Calculated properties

With r2SCAN, we obtain for the (110) face of Au1 Lu1 Sn1 (F-43m) (7.1 Å thick film) (remark: doubtful: it includes the strain energy of another functional's geometry) a surface energy of 1.38 J/m2.

Calculations on a freestanding sheet of paraguanajuatite (dibismuth triselenide) (3-layer) with PBE+D3(BJ) yield a cleavage energy of 0.41 J/m2.

With r2SCAN, we obtain for C_N (site 1 of 2) in N1 Nb1 Ta1 (P31m) (on 1 of 9 sublattice sites) a substitution energy of 1.01 eV.

With r2SCAN, we obtain for Al_Ge (next to 2 Ge, 2 Ni and 4 Pd) in Ge1 Ni1 Pd1 Si1 (Pm) (on 1 of 8 sublattice sites) a density of states within about 0.4 eV of the Fermi level of 0.272 states/eV per atom.